Calculated properties

Crystal; Space group; System; Method; Remark; Result
halite-type GaN with iron replacing 4.17% of the host cations; -; stress-free, Ga₄₆Fe₂N₄₈ SQS supercell, one configuration; r²SCAN+rVV10; this method missed its lab check; energy above the wurtzite phase 858.5 meV per formula unit
ZB gallium(III) arsenide; -; substitutional gold impurity at the gallium site, spin magnetic moments of 2 and 1 μB in charge states 0 and -1, respectively; r²SCAN; "the spin is unsure; from an extrapolated curve; such barriers missed their lab check, and real ones can be far lower"; "classical e⁻ capture barrier (CCD curve crossing, q_initial = 0) 0.86 eV; Eb,p (classical, CC diagram, q = -1 before capture) 0.18 eV"
the transition state of the gas-phase ligand exchange Rh(acac)(cod) + AlI3 → Rh(cod)I + Al(acac)I2; -; "singlet path, step 2 of 2; acac: acetylacetonate, cod: 1,5-cyclooctadiene"; ωB97X-D3(BJ); -; "Al-O bond distance (bond that forms during the reaction) 1.77 angstrom; Mayer bond order (MBO) of the Al–O bond created during the reaction 0.95"
amorphous phase of In-Ga-Zn-O with 2:1:3 cation stoichiometry; -; "Ga atom (neighbours O at 1.80, 1.87 and 1.88 Å; H at 1.61 Å; nearest metal Zn at 2.88 Å; 1.61 Å from the defect) at interstitial H (charge -1; as H on metal; nearest metals Ga at 1.6 Å, In at 2.1 Å, In at 2.9 Å, Zn at 3.4 Å and Ga at 3.7 Å)"; r²SCAN; "not checked against measurements; a learned potential made the glass; usually not the lowest form at this charge; includes a lasting rearrangement of the glass; without the cell's charged background, about 0.2 eV higher per unit of positive charge; with the core hole its sign may differ"; "Ga 1s XPS binding energy shift (initial-state approximation) referenced to the mean of all Ga sites in the defect-free film 0.49 eV; ΔEB(Ga 1s, initial state) with respect to the same site in the defect-free cell 0.45 eV"
the reaction MoO(acac)2(OH)* → MoO2(acac)2* + H* on Mo(111); -; acac: acetylacetonate; harmonic transition-state theory on optB88-vdW//rev-vdW-DF2; "the same calculation in rev-vdW-DF2 missed its lab check on barriers; the barrier may be far too high, as the path may not begin at the reactant's lowest pose"; log10 of the reverse reaction rate per site in s⁻¹ at unit coverages and 300 °C 0.4
HfZrO4; Pc; La on Zr's site next to N on O's site, polar orthorhombic phase, Hf and Zr in alternate (001) planes, charge +1, spin 1/2, on the O site with 2 Hf and 2 Zr at a mean 2.19 Å, about C1 symmetry, nucleus: Zr with 6 O at 1.97 to 2.25 Å and 1 N at 2.17 Å, 2.17 Å from the atom with the most spin; DD-PBE0 on HSE06 geometries; the isotropic part lacks core polarization; b(⁹¹Zr) (axial hf coupling, A∥ = a + 2b) 0.36 MHz
a free-standing (101) film of 6 cation layers cut from tetragonal (P42/nmc) Hf0.5Zr0.5O2; -; indexed on a 3.6 × 3.6 × 5.2 Å cell, Hf and Zr in alternate planes, with 2 H2O taken up on each face, doped with 1 Ge for Hf per 45 Å² cell, dopants in the second cation layer at the face with the higher vacuum level before doping; one-shot HSE06 on r²SCAN+rVV10 orbitals and geometries; "not checked against measurements; sensitive to the arrangement of H; the k-mesh can miss a band edge"; "ionization potential, face with the higher vacuum level before doping 7.86 eV; ionization energy of the face with the lower pre-doping vacuum level 7.61 eV; EA on the side with the higher vacuum level before dopant incorporation 1.91 eV; electron affinity on the side that had the lower vacuum level in the undoped film 1.66 eV; computed band gap (counting any surface states) 5.95 eV"
180-degree domain wall lying in (010) in ferroelectric Pca21 Hf₀.₅Zr₀.₅O₂; -; with the tetragonal pattern kept and the polar layers shifted by half a cell, cations ordered in planes that alternate along a; r²SCAN+rVV10; not checked against measurements; "computed band gap (of a single domain, on the supercell's k-mesh) 4.61 eV; computed band gap (with the walls, on the supercell's k-mesh) 4.58 eV; ΔEv (relative to single domain) 0.05 eV; conduction band offset relative to a single domain 0.02 eV"
amorphous phase of In-Ga-Zn-O with 1:3:6 cation stoichiometry; -; "Zn atom (bonded to 4 O and 1 H; to 4 O without the defect; 1.93 Å from the defect) at interstitial H (charge -1; as H on metal; nearest metals Zn at 1.7 Å, Zn at 1.8 Å, Zn at 1.9 Å, Zn at 2.4 Å and Ga at 3.1 Å)"; HSE06 on r²SCAN geometries; "such values missed their lab check; a learned potential made the glass; usually not the lowest form at this charge; includes a lasting rearrangement of the glass"; C_Q (e²qQ/h) of ⁶⁷Zn -7.4 MHz
o-hafnium dioxide; Pca2₁, orthorhombic; fluorine–hydrogen defect pair (F_O–Hᵢ), charge -1, spin 1/2, on the O site with 3 Hf at a mean 2.10 Å, about C1 symmetry, nucleus: Hf with 1 H at 1.98 Å, 6 O at 2.07 to 2.58 Å and 1 F at 2.54 Å, with the most spin; HSE06; "this charge is never the stable one; the electron may be partly the host's own"; "spin-up minus spin-down electron count in the atom's Voronoi cell 0.270 electrons; site-projected net spin of s character (PAW sphere) 0.003 electrons; p-projected spin magnetization within the atom's PAW sphere 0.003 electrons; d-orbital spin population in the atom's PAW sphere 0.230 electrons"
La₂O₃(0001) (hexagonal, hydroxylated, 10.0 OH/nm²); -; "band of the bend of OH bonded to three La (mixed with the antisymmetric La-O stretch of OH bonded to three La; the 6th highest in wavenumber of 6 such; 6 modes per cell), 1.2 nm² per periodic cell"; rev-vdW-DF2; "not checked against measurements; one of several forms of this termination"; out-of-plane IR intensity per cell 18 km/mol
pristine Ti(0001); -; ordered monolayer of the phosphonic acid C18H39O3P (R-PO(OH)2 → RPO3H* + ½ H2, R = octadecyl), 2-molecule cell, 3.85 molecules/nm²; BEEF-vdW on rev-vdW-DF2 geometries; "this kind of calculation missed its lab check; r2SCAN+rVV10's magnetism here may be an artefact; such changes were mostly too negative; a packing that reacted further is lower, so the layer may not last; without spin, though the layer may be magnetic"; ΔΦ -2.15 eV
interstitial O near the interface of amorphous La2O3 on amorphous SiO2; -; 3.3 Å into the amorphous La2O3 from interface 1, bonded to 3 La + 1 O at charge 0, bonded to 4 La at charge -2; r²SCAN; "one site in one model; a metastable level in HSE06; the defect moves or rebonds away from this site; not converged with the cell's size; the same calculation in HSE06 missed its lab check"; trap energy ET − EV for the -1/-2 transition, with respect to the a-La₂O₃ valence band 0.53 eV
IrAl; Pm-3m; Ag migration by the vacancy mechanism, on Ir's site, paired with a vacancy of Ir; r²SCAN; "not checked against measurements; the ideal crystal is unstable in this method; an upper bound; activation energies built on it missed their lab check"; "migration barrier in all three dimensions 4.80 eV; maximum saddle-point energy of the dopant-moving jumps, with the lowest dopant–vacancy pair as zero 2.75 eV"
initially bare W(110), then modified (added H: 21.2 per nm²); -; recoil ejection of H from the surface, kick along the outward normal to the H atom, which has 2 H-W bonds to the surface and is outermost, 0.85 nm² cell at 0 K; RPBE on r²SCAN geometries; the same calculation in r2SCAN missed its lab check on differences between elements' cohesive energies; E_removal (neutral H to infinite separation, unrelaxed) 2.64 eV
amorphous phase of In-Ga-Zn-O with 5:1:6 cation stoichiometry; -; In atom (bonded to 6 O at 2.11 to 2.30 Å), undefected host, quenched structure no. 6; r²SCAN with semicore states; "such values missed their lab check, which had only other elements; a learned potential made the glass"; ¹¹⁵In NMR quadrupolar coupling parameter C_Q -216 MHz